Computed values

| Crystal | Symmetry | System | Theory | Remark | Result |
|---|---|---|---|---|---|
| InGaTeSe | - | sheet | DFT-LDA | doubtful: it includes the strain energy of another functional's geometry | mixing energy relative to isostructural InGaSe₂ and InGaTe₂ sheets 9.736 meV atom⁻¹ |
| orthorhombic SnSi₃C₂Ge₂ | Pmm2, #25 | As dopant on a Ge site (As_Ge) (2-fold site), ε_biaxial = +3%, strain plane (001) in the ordered-cell basis, doping level 1/8 | DFT-LDA | - | density of states within about 0.4 eV of the Fermi energy 0.233 states/eV per atom |
| WMo2S6 | Cm | sheet, 1 layer | DFT (PBE) | - | mh* (harmonic average over directions) 0.569 m_e |
| HfZrGe2O8 | I-4m2 | Al substituting for Ge (site 1 of 2), 1 in 6 | DFT (PBE) | doubtful | net magnetic moment of the simulation cell (spin only) 0.000 μB; maximum site-projected spin moment 0.000 μB |
| monoclinic GeSi₂N₄ | P2₁/m, #11 | neutral interstitial N (Nᵢ), 28-atom simulation cell, with respect to the elemental phases | DFT (PBEsol) | - | E_f 4.84 eV |
| trigonal Ge₇Si₅ | P3m1, #156 | - | DFT (r2SCAN) | - | lattice constant a 3.918 Å; lattice constant c 19.44 Å |
| LaNi2Si2 | - | (100) film, about 8 Å thick (on the ordered crystal's own axes), with Ca for the outermost La | r2SCAN+rVV10 | doubtful | density of states within about 0.2 eV of the Fermi energy 0.503 states/eV per atom |
| monoclinic VCrP₂Se₈ | C2, #5 | - | SevenNet-l3i5 (machine-learned potential) | doubtful: it includes the strain energy of another functional's geometry | E_f -0.30 eV atom⁻¹ |